| formula | case | functional | remark | pair interaction energy at an interatomic distance of 1 Å [eV] | pair interaction energy at an interatomic distance of 1.1 Å [eV] |
|---|---|---|---|---|---|
| isolated Lu⁰–Pb⁰ atom pair | lowest electronic state found, relative to the separate atoms | scalar-relativistic PBE0 | not checked against measurements | 329.6 | 211.6 |